Calculated properties

## HfZrO4 (space group Cmmm), K on Hf's site
r²SCAN results
remark: this charge state isn't settled
QTAIM charge of the K atom with the defect in the +1 charge state: 0.82 e
QTAIM charge of the K atom with the defect in the -3 charge state: 0.80 e

## BN (space group F-43m, no. 216), K atom occupying a B lattice site (K(B))
r²SCAN results
remark: this charge state isn't settled
QTAIM charge of the K atom with the defect in the 0 charge state: 0.74 e